Relaxed structures from a DFT study of Te on Sb's site at the Sb core of the 30° Shockley partial in AlSb (F-43m)

They can include metastable forms and reference structures, such as a clean host or a free molecule. Learned potentials proposed many of the starting structures, and made any amorphous part.

The defect in the dipole's cell (Al288Sb287Te, charge +1), relaxed in r2SCAN:
576
Lattice="23.3494 -21.4254 1.0394 22.1577 21.4254 -0.9375 0 0 17.4789" pbc="T T T"
Sb 13.613 10.256 -0.399
Al 16.158 11.136 -0.262
Al 31.293 11.135 -0.33
Sb 18.732 6.685 -0.21
Sb 26.31 6.667 -0.178
Al 21.264 7.564 -0.175
Al 28.826 7.551 -0.238
Sb 21.23 10.237 -0.19
Sb 28.79 10.224 -0.242
Al 23.756 11.12 -0.185
Sb 16.182 13.816 -0.234
Al 18.722 14.699 -0.156
Al 26.27 14.681 -0.182
Sb 23.872 3.104 -0.091
Al 18.803 4.014 -0.136
Al 26.387 3.994 -0.118
Sb 23.752 13.796 -0.147
Sb 18.788 17.375 -0.064
Sb 26.29 17.359 -0.1
Al 24.003 0.433 0.041
Al 16.577 0.458 0.049
Al 21.325 18.281 -0.039
Sb 14.118 -0.488 0.136
Al 14.144 -3.172 0.302
Al 29.27 -3.117 0.254
Sb 31.91 -7.559 0.423
Sb 34.464 -3.908 0.417
Al 11.683 -6.87 0.502
Al 34.443 -6.611 0.524
Sb 11.711 -4.235 0.51
Sb 9.134 -7.633 0.64
Al 6.636 -3.169 0.764
Al 37.024 -3.063 0.91
Sb 6.675 -0.463 0.902
Al 4.223 0.471 1.036
Sb 44.896 -0.463 1.163
Al 42.396 0.449 1.231
Sb 4.576 3.13 1.322
Al 7.108 4.031 1.307
Sb 37.193 -0.404 1.366
Sb 7.239 6.691 1.505
Al 37.578 4.08 1.616
Sb 37.618 6.742 1.656
Al 9.794 7.557 1.691
Sb 12.438 3.068 1.819
Sb 35.072 3.259 1.81
Al 32.586 7.616 1.804
Sb 32.567 10.278 1.831
Al 12.345 11.176 1.761
Sb 14.914 6.687 1.868
Sb 30.094 6.677 1.939
Sb 17.43 10.248 1.937
Sb 10.448 -0.667 1.992
Al 14.979 4.013 1.959
Al 30.16 4 2.005
Sb 22.528 6.671 2.018
Al 17.456 7.573 1.962
Al 25.05 7.554 2.007
Sb 25.013 10.228 1.996
Al 19.966 11.13 1.993
Al 27.531 11.109 1.951
Sb 19.976 13.806 2.032
Sb 27.519 13.783 1.986
Al 22.504 14.695 2.049
Sb 32.741 -0.453 2.12
Sb 20.078 3.114 2.069
Sb 27.654 3.106 2.07
Al 22.603 3.999 2.082
Sb 22.554 17.372 2.141
Al 25.076 18.273 2.114
Sb 25.304 -0.46 2.22
Al 20.242 0.446 2.244
Al 27.815 0.434 2.181
Sb 17.734 -0.451 2.293
Al 12.837 0.444 2.262
Sb 20.398 -18.297 2.395
Al 22.913 -17.387 2.356
Sb 22.985 -14.712 2.441
Al 25.507 -13.816 2.447
Al 22.989 -6.687 2.449
Sb 22.929 -4.015 2.376
Al 17.881 -3.124 2.405
Al 25.451 -3.129 2.381
Al 17.969 -13.804 2.506
Sb 17.975 -11.134 2.533
Sb 25.541 -11.142 2.482
Al 28.072 -10.257 2.529
Al 20.49 -10.247 2.483
Sb 20.469 -7.574 2.466
Sb 28.071 -7.581 2.501
Sb 15.379 -4.033 2.5
Sb 30.564 -4.01 2.481
Al 33.091 -3.075 2.532
Al 15.421 -6.71 2.55
Al 30.603 -6.686 2.582
Al 10.397 -3.291 2.624
Al 35.055 0.72 2.619
Sb 33.164 -11.176 2.691
Al 12.934 -10.292 2.675
Sb 12.921 -7.627 2.711
Sb 35.715 -7.554 2.742
Al 7.872 -6.766 2.839
Sb 7.883 -4.096 2.899
Al 38.265 -6.698 2.98
Al 8.144 0.364 2.978
Sb 38.323 -4.02 3.07
Al 40.885 -3.142 3.169
Sb 3.071 -0.467 3.235
Al 0.578 0.457 3.299
Sb 41.15 -0.473 3.397
Al 38.652 0.401 3.502
Te 8.496 3.082 3.554
Sb 38.802 3.102 3.751
Sb 11.069 6.638 3.922
Al 36.365 7.609 3.861
Al 11.195 3.957 3.972
Al 33.869 4.178 4.006
Sb 33.827 6.817 3.996
Al 13.626 7.56 4.033
Sb 13.611 10.253 3.974
Al 31.308 11.135 4.036
Al 28.834 7.564 4.128
Sb 28.797 10.237 4.126
Al 16.155 11.139 4.111
Sb 16.172 13.822 4.141
Sb 16.262 3.112 4.18
Sb 31.426 3.105 4.177
Al 18.801 4.004 4.236
Al 26.389 3.996 4.249
Sb 18.728 6.677 4.161
Sb 26.32 6.67 4.189
Al 21.261 7.562 4.196
Sb 21.232 10.237 4.179
Al 23.759 11.125 4.185
Sb 23.766 13.803 4.221
Al 18.713 14.7 4.219
Al 26.288 14.694 4.188
Al 31.521 0.41 4.33
Sb 23.877 3.107 4.275
Sb 18.769 17.376 4.318
Sb 26.341 17.378 4.268
Al 21.304 18.28 4.339
Sb 21.538 -0.454 4.417
Sb 29.02 -0.461 4.412
Al 16.418 0.448 4.447
Al 24.043 0.437 4.396
Sb 24.157 -18.29 4.538
Al 19.143 -17.397 4.597
Al 26.681 -17.369 4.552
Sb 26.767 -14.7 4.64
Al 21.724 -13.819 4.634
Sb 24.256 -7.578 4.643
Sb 19.152 -4.019 4.586
Sb 26.73 -4.023 4.589
Al 21.662 -3.125 4.552
Al 29.256 -3.123 4.631
Sb 13.887 -0.473 4.568
Sb 19.21 -14.718 4.674
Al 29.3 -13.813 4.707
Sb 21.746 -11.143 4.666
Sb 29.356 -11.136 4.728
Al 16.718 -10.256 4.73
Al 24.268 -10.252 4.663
Sb 16.697 -7.586 4.72
Al 19.208 -6.691 4.653
Al 26.785 -6.696 4.671
Al 14.102 -3.147 4.675
Sb 14.213 -11.16 4.827
Al 31.898 -10.246 4.85
Sb 31.915 -7.554 4.791
Sb 34.483 -3.905 4.781
Al 11.626 -6.701 4.877
Al 34.451 -6.609 4.891
Sb 11.592 -3.999 4.894
Sb 9.129 -7.62 5.01
Al 6.71 -3.163 5.128
Sb 6.975 -0.463 5.249
Al 35.116 0.719 5.234
Al 37.066 -3.097 5.259
Al 4.434 0.448 5.37
Sb 44.816 -0.462 5.56
Al 42.318 0.451 5.638
Sb 37.431 -0.472 5.715
Sb 4.633 3.124 5.666
Al 7.153 4.048 5.82
Sb 7.253 6.712 5.846
Al 37.605 4.083 5.956
Sb 37.627 6.744 6.025
Sb 35.116 3.235 6.134
Al 9.804 7.566 6.083
Al 12.348 11.182 6.134
Sb 12.414 3.042 6.248
Sb 14.905 6.67 6.248
Al 32.579 7.627 6.208
Sb 32.564 10.286 6.214
Al 14.969 3.99 6.335
Al 30.149 4.006 6.342
Sb 30.088 6.681 6.308
Al 17.449 7.563 6.332
Sb 17.429 10.241 6.304
Al 27.531 11.106 6.322
Sb 20.086 3.115 6.437
Sb 27.645 3.106 6.44
Sb 22.532 6.671 6.386
Al 25.053 7.553 6.373
Sb 25.012 10.226 6.365
Al 19.966 11.125 6.361
Sb 19.981 13.802 6.396
Sb 27.514 13.778 6.362
Al 22.509 14.696 6.413
Sb 32.962 -0.391 6.473
Al 22.609 3.999 6.451
Sb 22.566 17.373 6.498
Al 25.088 18.283 6.469
Sb 17.765 -0.457 6.596
Sb 25.271 -0.463 6.612
Al 20.266 0.446 6.577
Al 27.771 0.434 6.583
Al 22.902 -17.385 6.733
Sb 20.382 -18.295 6.77
Sb 22.98 -14.71 6.813
Al 25.501 -13.806 6.827
Sb 20.467 -7.573 6.843
Al 22.986 -6.688 6.823
Sb 15.382 -4.04 6.842
Sb 22.925 -4.016 6.753
Sb 30.59 -3.987 6.845
Al 17.883 -3.129 6.759
Al 25.446 -3.132 6.755
Al 12.674 0.411 6.811
Al 17.975 -13.801 6.874
Sb 17.976 -11.131 6.908
Sb 25.542 -11.133 6.852
Al 20.491 -10.246 6.858
Al 28.075 -10.248 6.903
Sb 28.081 -7.57 6.87
Al 15.426 -6.714 6.906
Al 30.616 -6.669 6.95
Al 33.122 -3.04 6.89
Al 12.934 -10.295 7.01
Sb 12.924 -7.632 7.005
Sb 33.168 -11.169 7.06
Sb 35.712 -7.549 7.114
Al 7.865 -6.77 7.217
Al 10.375 -3.288 7.197
Sb 7.862 -4.105 7.309
Al 38.26 -6.692 7.363
Sb 38.305 -4.012 7.468
Sb 3.124 -0.455 7.528
Al 40.864 -3.131 7.552
Al 0.623 0.46 7.612
Al 8.015 0.479 7.566
Sb 10.378 -0.67 7.814
Sb 41.056 -0.455 7.82
Al 38.55 0.477 7.963
Sb 8.478 3.108 7.954
Sb 38.785 3.151 8.136
Al 36.361 7.616 8.228
Al 11.067 3.946 8.342
Al 33.867 4.056 8.348
Sb 11.072 6.638 8.299
Sb 13.614 10.258 8.342
Sb 33.852 6.728 8.354
Al 13.616 7.567 8.405
Al 31.292 11.136 8.408
Sb 31.391 3.133 8.535
Sb 18.734 6.686 8.531
Al 28.826 7.551 8.502
Sb 21.231 10.238 8.55
Sb 28.789 10.224 8.497
Al 16.159 11.137 8.479
Sb 16.184 13.817 8.506
Al 31.607 0.471 8.616
Sb 16.282 3.115 8.551
Sb 23.872 3.104 8.649
Al 18.809 4.015 8.602
Al 26.387 3.994 8.622
Sb 26.311 6.667 8.561
Al 21.266 7.565 8.564
Al 23.757 11.122 8.554
Sb 23.754 13.798 8.593
Al 18.724 14.7 8.583
Al 26.271 14.684 8.559
Sb 26.296 17.362 8.641
Sb 29.099 -0.451 8.746
Sb 18.79 17.377 8.675
Al 21.327 18.283 8.701
Sb 21.491 -0.453 8.8
Al 24.003 0.433 8.78
Al 16.581 0.457 8.789
Sb 24.178 -18.289 8.893
Al 26.71 -17.38 8.912
Al 21.648 -3.124 8.924
Sb 14.126 -0.491 8.882
Al 19.143 -17.391 8.976
Sb 19.209 -14.713 9.047
Sb 26.781 -14.706 8.999
Al 21.725 -13.817 9.008
Sb 21.751 -11.141 9.037
Al 24.273 -10.249 9.037
Sb 24.264 -7.575 9.013
Al 19.194 -6.688 9.026
Al 26.792 -6.689 9.04
Sb 19.133 -4.014 8.959
Sb 26.741 -4.015 8.956
Al 14.144 -3.175 9.041
Al 29.27 -3.117 8.993
Al 29.318 -13.827 9.082
Sb 29.359 -11.145 9.095
Al 16.705 -10.255 9.101
Sb 16.68 -7.582 9.094
Sb 14.19 -11.139 9.197
Al 31.897 -10.248 9.222
Sb 31.911 -7.556 9.162
Al 11.684 -6.874 9.24
Sb 11.714 -4.242 9.25
Sb 34.464 -3.907 9.156
Al 34.444 -6.609 9.264
Sb 9.134 -7.632 9.379
Al 6.64 -3.156 9.509
Al 37.025 -3.062 9.65
Sb 6.695 -0.459 9.67
Al 4.247 0.486 9.781
Sb 44.9 -0.461 9.902
Al 42.399 0.449 9.969
Sb 37.193 -0.403 10.105
Sb 4.609 3.143 10.057
Al 7.17 4.019 10.136
Sb 7.24 6.696 10.235
Al 37.578 4.081 10.356
Sb 37.618 6.743 10.396
Al 9.789 7.561 10.448
Sb 35.072 3.259 10.549
Al 32.585 7.617 10.544
Al 12.346 11.18 10.503
Sb 12.445 3.075 10.572
Sb 14.916 6.688 10.611
Sb 32.566 10.278 10.569
Sb 10.44 -0.674 10.739
Al 14.975 4.012 10.695
Al 30.16 4 10.744
Sb 30.094 6.677 10.678
Al 17.455 7.574 10.702
Al 25.05 7.554 10.747
Sb 17.432 10.25 10.677
Sb 25.013 10.228 10.735
Al 19.967 11.131 10.733
Al 27.531 11.109 10.691
Sb 27.519 13.782 10.725
Sb 20.078 3.115 10.81
Sb 27.653 3.106 10.81
Al 22.602 3.998 10.822
Sb 22.528 6.671 10.758
Sb 19.977 13.808 10.771
Al 22.505 14.697 10.788
Sb 32.741 -0.452 10.86
Al 27.814 0.434 10.921
Sb 22.557 17.374 10.879
Al 25.079 18.278 10.853
Sb 25.303 -0.46 10.96
Sb 17.734 -0.45 11.034
Al 12.823 0.446 10.995
Al 20.242 0.447 10.985
Sb 20.403 -18.296 11.133
Al 22.92 -17.387 11.095
Sb 22.929 -4.014 11.116
Al 17.879 -3.123 11.145
Al 25.451 -3.13 11.121
Sb 22.989 -14.713 11.18
Al 17.969 -13.804 11.246
Al 25.513 -13.819 11.192
Sb 25.544 -11.144 11.222
Al 20.49 -10.246 11.224
Sb 20.469 -7.574 11.206
Sb 28.072 -7.582 11.24
Al 22.989 -6.687 11.189
Sb 15.378 -4.033 11.241
Sb 30.564 -4.009 11.22
Sb 17.975 -11.133 11.274
Al 28.075 -10.258 11.271
Al 15.42 -6.709 11.291
Al 30.604 -6.684 11.322
Al 33.091 -3.075 11.272
Sb 33.166 -11.172 11.432
Al 12.934 -10.292 11.415
Al 10.399 -3.29 11.36
Al 35.055 0.72 11.358
Sb 12.92 -7.628 11.451
Sb 35.716 -7.55 11.481
Al 7.871 -6.763 11.579
Sb 7.885 -4.096 11.641
Al 38.266 -6.696 11.72
Al 8.166 0.455 11.736
Sb 38.324 -4.018 11.809
Al 40.886 -3.141 11.908
Sb 3.077 -0.462 11.971
Al 0.584 0.459 12.037
Sb 41.151 -0.472 12.135
Al 38.653 0.402 12.241
Sb 8.503 3.082 12.299
Sb 38.803 3.103 12.489
Al 36.365 7.61 12.601
Al 11.078 3.92 12.684
Al 33.868 4.178 12.745
Sb 11.077 6.621 12.657
Sb 33.827 6.818 12.736
Sb 13.613 10.254 12.712
Al 13.614 7.562 12.77
Al 16.155 11.142 12.85
Al 31.308 11.134 12.775
Sb 16.257 3.115 12.92
Sb 31.426 3.106 12.916
Sb 18.727 6.677 12.901
Sb 26.319 6.669 12.929
Al 21.259 7.561 12.936
Al 28.833 7.563 12.868
Sb 21.231 10.236 12.919
Sb 28.796 10.236 12.865
Al 23.757 11.123 12.924
Sb 16.173 13.824 12.88
Al 26.285 14.691 12.926
Sb 23.875 3.107 13.016
Al 18.796 4.003 12.976
Al 26.388 3.995 12.989
Sb 23.764 13.801 12.96
Al 18.714 14.701 12.958
Sb 26.338 17.373 13.006
Al 24.042 0.437 13.136
Al 31.521 0.41 13.07
Sb 18.769 17.377 13.057
Al 21.304 18.28 13.076
Sb 21.537 -0.454 13.158
Sb 29.02 -0.462 13.152
Al 16.412 0.451 13.186
Sb 24.164 -18.289 13.275
Al 19.145 -17.397 13.335
Al 26.695 -17.381 13.289
Sb 19.15 -4.018 13.326
Sb 26.731 -4.025 13.329
Al 21.661 -3.124 13.292
Sb 13.881 -0.47 13.303
Sb 19.212 -14.718 13.413
Sb 26.778 -14.707 13.379
Al 21.727 -13.82 13.373
Al 29.314 -13.819 13.449
Sb 21.747 -11.144 13.405
Al 24.27 -10.253 13.403
Sb 24.257 -7.579 13.383
Al 19.208 -6.691 13.393
Al 26.786 -6.698 13.412
Al 14.1 -3.142 13.414
Al 29.256 -3.123 13.371
Sb 29.358 -11.139 13.469
Al 16.717 -10.255 13.47
Sb 16.696 -7.585 13.46
Sb 31.916 -7.553 13.531
Sb 34.483 -3.904 13.52
Sb 14.212 -11.159 13.568
Al 31.897 -10.245 13.59
Al 11.624 -6.7 13.618
Al 34.451 -6.607 13.63
Sb 11.591 -4 13.632
Sb 9.129 -7.621 13.748
Al 6.704 -3.164 13.87
Al 37.066 -3.096 13.998
Sb 6.971 -0.477 13.97
Al 35.116 0.719 13.973
Al 4.441 0.452 14.108
Sb 44.816 -0.462 14.296
Al 42.318 0.452 14.376
Sb 4.636 3.125 14.414
Sb 37.432 -0.471 14.454
Al 7.185 4.008 14.474
Sb 7.249 6.687 14.59
Al 37.606 4.082 14.694
Sb 37.627 6.744 14.764
Al 9.794 7.559 14.799
Sb 35.117 3.236 14.873
Al 32.579 7.627 14.947
Al 12.345 11.181 14.87
Sb 12.401 3.049 14.957
Sb 14.902 6.668 14.982
Sb 30.088 6.681 15.047
Sb 17.428 10.24 15.043
Sb 32.564 10.286 14.954
Al 14.95 3.986 15.072
Al 30.148 4.005 15.081
Sb 22.53 6.671 15.125
Al 17.444 7.562 15.07
Al 25.052 7.552 15.113
Sb 25.011 10.225 15.104
Al 19.964 11.124 15.1
Al 27.53 11.104 15.062
Sb 19.979 13.801 15.136
Sb 27.513 13.776 15.1
Sb 32.962 -0.391 15.213
Sb 20.081 3.115 15.178
Sb 27.644 3.106 15.18
Al 22.605 3.998 15.191
Al 22.507 14.694 15.152
Sb 22.562 17.371 15.237
Al 25.084 18.279 15.204
Sb 17.761 -0.455 15.335
Al 20.263 0.447 15.317
Al 27.771 0.434 15.322
Sb 25.271 -0.464 15.351
Sb 20.383 -18.295 15.508
Al 22.903 -17.386 15.468
Sb 22.925 -4.017 15.492
Al 17.881 -3.127 15.499
Al 25.445 -3.132 15.495
Al 12.669 0.43 15.542
Sb 22.983 -14.711 15.552
Al 17.975 -13.801 15.612
Al 25.506 -13.811 15.56
Sb 17.976 -11.131 15.647
Sb 25.544 -11.137 15.591
Al 28.078 -10.253 15.643
Al 20.491 -10.246 15.596
Sb 20.467 -7.574 15.582
Sb 28.082 -7.574 15.611
Al 15.425 -6.712 15.646
Al 22.987 -6.689 15.562
Sb 15.38 -4.037 15.581
Sb 30.59 -3.988 15.584
Al 33.122 -3.04 15.629
Sb 12.923 -7.63 15.747
Al 30.616 -6.67 15.689
Sb 33.168 -11.174 15.797
Al 12.933 -10.293 15.751
Sb 35.711 -7.549 15.853
Al 10.373 -3.286 15.932
Al 7.865 -6.775 15.957
Sb 7.862 -4.11 16.045
Al 38.259 -6.692 16.102
Sb 38.304 -4.012 16.208
Al 40.864 -3.131 16.291
Sb 3.115 -0.459 16.256
Al 8.004 0.475 16.278
Al 0.616 0.458 16.351
Sb 10.371 -0.664 16.543
Sb 41.056 -0.455 16.559
Al 38.55 0.476 16.703
Sb 8.474 3.103 16.686
Sb 38.785 3.15 16.875
Sb 11.07 6.636 17.024
Al 36.361 7.615 16.967
Al 11.061 3.944 17.057
Al 33.867 4.056 17.087
Sb 33.852 6.728 17.093
Al 13.613 7.565 17.137
Sb 16.274 3.115 17.287
Sb 31.391 3.133 17.274
Al 31.607 0.471 17.355
Sb 21.49 -0.453 17.538
Sb 29.099 -0.452 17.485
Sb 24.168 -18.291 17.635
Al 26.698 -17.383 17.632
Al 19.143 -17.391 17.714
Sb 26.778 -14.71 17.739
Al 21.725 -13.818 17.745
Sb 19.133 -4.014 17.697
Sb 26.742 -4.016 17.695
Al 21.648 -3.124 17.663
Sb 19.209 -14.714 17.786
Al 29.319 -13.838 17.806
Sb 29.36 -11.154 17.839
Sb 21.751 -11.142 17.775
Al 16.706 -10.255 17.84
Al 24.272 -10.25 17.773
Sb 16.68 -7.582 17.832
Sb 24.264 -7.576 17.751
Al 19.194 -6.689 17.764
Al 26.792 -6.69 17.778
Sb 14.19 -11.139 17.936
Al 31.896 -10.252 17.955
